r2SCAN run on polar orthorhombic (Pca21) HfO2 with Ti on 6.25% of the cation sites, (001) film at +2% biaxial strain, one quasi-random Hf30Ti2O64 cell, uniform polarization reversal with oxygen crossing the cation planes, through Pbcm (remark: not checked against measurements) finished: switching barrier = 190.1 meV per formula unit, energy of the reversed state relative to the start, with the dopants left in place = 0.1 meV per formula unit, spontaneous polarization (half the charge switched along c) = 77.4 μC/cm²
LAK on r²SCAN geometries run on amorphous In-Ga-Zn-O (In:Ga:Zn = 1:1:4), H on metal at an O vacancy holding two H (charge 0) (remark: such values missed their lab check, which had only other elements; a learned potential made the glass; some sites include a lasting rearrangement of the glass) finished: size of the quadrupole coupling C_Q of ²H (mean over 12 sites) = 0.062 MHz, size of the quadrupole coupling C_Q of ²H (lowest of 12 sites) = 0.045 MHz, size of the quadrupole coupling C_Q of ²H (highest of 12 sites) = 0.092 MHz, scatter (1σ) of the size of the quadrupole coupling C_Q of ²H (over 12 sites) = 0.013 MHz
HSE06 run on cubic diamond (carbon), beryllium–hydrogen complex (Be_C–H_i), charge 0, spin 1/2, about Cs symmetry, nucleus: C with 4 C at 1.53 to 1.56 Å, 2.41 Å from the atom with the most spin (remark: probably depends on the cell's size) finished: isotropic ¹³C hyperfine coupling a = 15.4 MHz, axial ¹³C hyperfine coupling b (A∥ = a + 2b) = 5.26 MHz, net spin on the atom (in its Voronoi cell) = 0.036 electrons, net s spin on the atom (in its PAW sphere) = 0.003 electrons, net p spin on the atom (in its PAW sphere) = 0.026 electrons
harmonic transition-state theory on rev-vdW-DF2 run on the reaction RuOF4* → RuF4* + O* on Ru(0001) precovered with 13.8 Al per nm², 1.02 nm² cell (remark: this method missed its lab check on clean surfaces' barriers; no saddle, as the path falls straight to the products; may be too fast, as any rise to the separated fragments isn't counted; further bonds break past the saddle) finished: log10 of the reaction probability per collision from the gas (300 °C) = 0.0
RPBE on rescaled r²SCAN geometries run on hexagonal tungsten carbide [P-6m2], bromine at an interstitial site, host C forced off its site and replaced there by Br, exposed to 1 bar HBr + 1 bar H2, compound formation suppressed (remark: not checked against measurements; the small cell strains the interstitial, raising its energy) finished: log10 of the solubility in Br atoms per host atom (100 °C) = -159.4, log10 of the solubility in Br atoms per host atom (400 °C) = -90.7, log10 of the solubility in Br atoms per host atom (800 °C) = -58.8
DD-PBE0 on HSE06 geometries run on monoclinic zirconia, tantalum–oxygen complex (Ta_Zr–O_i), charge 0, spin 1/2, about C1 symmetry, nucleus: Zr with 7 O at 2.06 to 2.30 Å, 3.12 Å from the atom with the most spin (remark: this charge is never the stable one; the sign means little, as η is near 1) finished: quadrupole coupling eQVzz/h of ⁹¹Zr = 22.5 MHz
r²SCAN+rVV10 run on (0001) surface of fluorinated α-Al2O3, 15.3 F atoms/nm², reaction Al(PEt3)2* + 3 F* → Al vacancy + AlF3(PEt3)2(g) at a top Al atom (originally bonded to 3 O and 3 F), in-plane supercell area: 1.37 nm2 (remark: not checked against measurements; a state may be metastable) finished: desorption energy of the etch product = 2.90 eV
r²SCAN+rVV10 on rescaled rev-vdW-DF2 geometries run on subsurface interstitial H under the Al(111) surface, 2.0 H atoms/nm², most stable site 2.15 to 4.3 Å deep finished: absorption energy (H taken from gaseous ½ H2, negative if exothermic) = 0.64 eV
PBEsol on r²SCAN geometries run on Pd_Ru in a-Ru50Zr50, site-averaged (remark: the same calculation in r2SCAN missed its lab check; a learned potential made the glass; sites were chosen for an easy hop of the host's atom) finished: activation energy of the vacancy hop relative to Ru's own (barrier difference less binding) = -0.16 eV
transition-state theory with Eckart tunneling on ωB97M-V//ωB97X-D3(BJ) run on gas-phase protolysis Cu(dmap)2 + CH3CH(CH3)OH → Cu(CH3CH(CH3)O)(dmap) + Hdmap, Hdmap: 1-dimethylamino-2-propanol, dmap: 1-dimethylamino-2-propoxide (remark: this method missed its lab check on rates; in ωB97M-V at 300 °C it's limited by the products' separation, so only an upper bound; overstated, as the saddle lies below the reactants) finished: log10 of the reaction probability per collision (100 °C, high-pressure limit) = -10.7, log10 of the reaction probability per collision (200 °C, high-pressure limit) = -8.2, log10 of the reaction probability per collision (300 °C, high-pressure limit) = -6.7, log10 of the reaction probability per collision (400 °C, high-pressure limit) = -6.3
r²SCAN+rVV10 run on fluorinated wurtzite ZnO(10-10), with 11.9 F per nm², band of the symmetric Zn-F stretch of F bonded to two Zn (4 modes per cell), slab model with a cell area of 1.3 nm² finished: mean length of the stretching bonds = 1.940 Å, Cartesian force constant between the bond's two atoms (along the bond) = 7.4 eV/Å², share of the named motion in the band = 72 %
HSE06 run on a regular Si-Si bond near the interface of SiO2 on Si0.75Ge0.25(001) strained to Si, 1.5 Å into the Si0.75Ge0.25 from interface 1, at a site bonded to 1 O + 3 Si (remark: one site in one model; shallow levels aren't counted) finished: stable charge across the gap of Si0.75Ge0.25 = 0.00 e
LAK on r²SCAN geometries run on amorphous In-Ga-Zn-O (In:Ga:Zn = 1:2:1), Ga atom (bonded to 4 O; 3.17 Å from the defect) at an O vacancy with two H 2.2 and 4.7 Å away (charge +2; as one H on metal and a hydroxyl; the missing O was bonded to 2 In, 1 Ga and 1 Zn; the metals nearest to the vacant site are Zn at 2.0 Å, Ga at 2.1 Å, In at 2.5 Å, In at 2.9 Å and Ga at 3.2 Å) (remark: such values missed their lab check; a learned potential made the glass) finished: quadrupole coupling C_Q of ⁷¹Ga = -21.3 MHz
rev-vdW-DF2 on r²SCAN+rVV10 geometries run on single Ne atom interacting with a free-standing graphene sheet with one C vacancy, activated complex for permeation (remark: a lower path may be missing) finished: net spin moment = 0.00 μB, size of the largest atomic moment that opposes the main one (in its PAW sphere) = 0.40 μB, size of the largest atomic moment (in its PAW sphere) = 0.40 μB
ωB97M-V//r²SCAN+rVV10 run on fluorinated bixbyite In2O3(111) with 3.4 F/nm², reaction In(THF)* + 3 F* → In vacancy + InF3(THF)(g) at a top In atom (originally bonded to 3 O and 3 F), in-plane supercell area: 1.78 nm2 (remark: not checked against measurements; a state may be metastable) finished: desorption energy of the etch product = 6.03 eV
r²SCAN molecular dynamics run on Si0.5Ge0.5(100)-(2×1):Cl surface with one Cl bonded to each dimer atom, one impact of a neutral 50 eV Ar atom, angle of incidence 75° (normal = 0°), 1.96 Å from Cl 2.0 Å above the top and 1.78 Å from Cl 1.9 Å above the top, 0 K, depth below the topmost host atom, negative for positions above it (remark: one trajectory, not a mean) finished: kinetic energy of the slab (at 137.9 fs) = 1.71 eV, kinetic energy of the slab (at 178.7 fs) = 1.45 eV, kinetic energy of the slab (at 514.7 fs) = 1.29 eV
G0W0@ωB97X-D3(BJ)//ωB97X-D3(BJ) run on gaseous WI6, name: tungsten hexaiodide (remark: not checked against measurements) finished: binding energy of occupied level 7 (counted from the highest, with levels of like energy grouped) = 13.3 eV, binding energy of occupied level 8 (counted from the highest, with levels of like energy grouped) = 20.9 eV, binding energy of occupied level 9 (counted from the highest, with levels of like energy grouped) = 21.9 eV
r²SCAN+rVV10 on rescaled r²SCAN geometries run on hexagonal hafnium diboride [P6/mmm], one Cl atom captured by the Hf monovacancy (remark: not checked against measurements) finished: log10 of the vacancies per host atom needed to trap half of the Cl (100 °C) = -105.9, log10 of the vacancies per host atom needed to trap half of the Cl (400 °C) = -59.2, log10 of the vacancies per host atom needed to trap half of the Cl (800 °C) = -37.6
r²SCAN+rVV10 run on α-cristobalite SiO2(101) slab with 4.9 single Si–OH groups per square nanometer of surface, reaction O-WF5* + AcOH → O-WF4(OAc)* + HF (co-reactant's ligand exchange; following O-H* + WF6 → O-WF5* + HF; the grafted W is bonded to one O of the surface), computational cell spanning 1.63 nm^2 finished: highest occupied level of the slab (after the step, with any gaseous product gone, relative to vacuum) = -7.97 eV, lowest unoccupied level of the slab (after the step, with any gaseous product gone, relative to vacuum) = -4.79 eV, change in the cell's outward dipole (after the step, with any gaseous product gone, from the surface before the step) = 0.26 e Å
rev-vdW-DF2 run on β-Si3N4(0001) with 6.0 NH2 and 6.0 NH per nm², band of the Si-N stretch of NH bonded to Hf and Si (mixed with the twist of NH2 bonded to Hf and Si; one mode per cell) at the reacting site after the step N-H* + N-Hf(NH2)3* → (N)2Hf(NH2)2* + NH3 (earlier: HfCl4 binds at N-H and loses Cl as HCl, then NH3 replaces the grafted group's Cl with NH2, releasing HCl (three times)), 1.5 nm² cell (remark: such values missed their lab check in r2SCAN+rVV10; the product may have lower forms) finished: harmonic wavenumber = 865 cm-1
r²SCAN+rVV10 run on one Ga atom on a free-standing octahedral (1T) ZrS2 monolayer missing one S atom from the upper face and a nearest S atom from the lower face, at the energy maximum along the penetration reaction coordinate (remark: the spin state depends on the k-mesh) finished: Hirshfeld moment of Ga = 0.35 μB, net spin moment = 3 μB
transition-state theory on PBEsol with r²SCAN+rVV10's prefactor run on single adatom of Ti at a step of type A (square microfacet) on Mg(0001) (remark: the same calculation in r2SCAN+rVV10 missed its lab check on barriers; the adatom is metastable, as it's lower once it enters or rearranges the surface; only a scale, as the barrier is under 3 kT) finished: rate per path of hopping on the terrace (25 °C) = 5.9e+11 s⁻¹, rate per path of hopping on the terrace (100 °C) = 7.5e+11 s⁻¹, rate per path of hopping on the terrace (250 °C) = 9.8e+11 s⁻¹, rate per path of hopping on the terrace (400 °C) = 1.1e+12 s⁻¹
r2SCAN run on O interstitial defect near the interface between SiO2 and the underlying Si3N4, site in a-Si3N4 at 1.4 Å from interface no. 2, coordinated by 2 Si in the +2 state and by 2 Si in the -2 state (remark: one site in one model; includes a wider rearrangement of the stack; the defect moves or rebonds away from this site; not converged with the cell's size; its depth differs with its charge; the same calculation in HSE06 missed its lab check) finished: effective correlation energy U (charge +1) = 0.67 eV
optB86b-vdW on r²SCAN geometries run on cubic tungsten [Pm-3n], substitutional iridium, lowest-energy inequivalent site (remark: not checked against measurements) finished: solution energy (against bulk Ir) = -0.51 eV